Q: What does r2SCAN meta-GGA give for Ba2BiTaO6 (space group C2/m) (-0.75% uniaxial strain along [001])?
A: The onset of strong absorption (10 per μm) is 3.615 eV, the reflectance at 589 nm is 16.66 %, the refractive index at 589 nm is 2.379, the extinction coefficient at 589 nm is 0.000, the refractive index at 193 nm is 1.896 and the extinction coefficient at 193 nm is 1.521.

Task: estimate the DFT (PBEsol) result for Sc3CoAl3Ge2 (space group No. 189).
Answer: calculated band gap 0.0 eV

Q: What does TM give for YCr2AlO6 (space group No. 146) (R3 configuration, 12% heteroatomic pairs) (remark: not the ground state)?
A: The calculated band gap is 1.7 eV.

Task: estimate the r2SCAN meta-GGA result for LuI3O9 (space group No. 14) (with the lattice vectors of EuI3O9).
Answer: bulk modulus 24 GPa

Task: estimate the DFT (PBEsol) result for E-phase TiNiSi (shear strain of +1.2% between the [010] and [001] directions).
Answer: calculated band gap 0.0 eV

Q: What does DD-r2SCANH give for C14H16N2Se6 (space group No. 2) (pressure: 4 GPa)?
A: The calculated smallest direct gap is 1.755 eV.

Q: What does r2SCAN meta-GGA give for CsK2InBr4 (space group No. 139) (pressure: 4 GPa)?
A: The hole mass (harmonic mean over directions) is 0.339 m_e.

Task: estimate the r2SCAN meta-GGA result for GeS2 (space group I-42d) (-3% uniaxial strain along [001]).
Answer: energy relative to the unstrained cell 1.233 meV/atom and uniaxial stress, positive in tension -0.536 GPa

Q: What does TM give for Cr2TaMoC4 (space group No. 8)?
A: The density of states within about 0.4 eV of the Fermi level is 0.540 states/eV per atom.

Q: What does DFT (PBEsol) give for Fe6GaGe (space group No. 187)?
A: The formation energy is -0.1 eV per atom.

Task: estimate the PET-OMat-S (machine-learned potential) result for CaNb2In4 (space group No. 139).
Answer: bulk modulus 77 GPa

Q: What does GAM give for In4Al2Sb3As3 (space group No. 115)?
A: The lowest optical phonon at the zone centre (negative if imaginary) is 35.38 cm⁻¹.

Q: What does PBEsol+SOC give for CoNi5 (space group No. 10) (+1.5% isotropic strain within the (100) plane)?
A: The magnetic moment is 0.8 μB per atom.

Q: What does WC give for InYAl2N4 (space group No. 156)?
A: The calculated band gap is 1.3 eV.

Q: What does SCAN+rVV10 give for In2TiCl6 (space group P-3m1)?
A: The calculated smallest direct gap is 1.773 eV.

Q: What does DFT (PBEsol) give for BaFeTeO6 (space group No. 149)?
A: The volume is 14 Å³ per atom.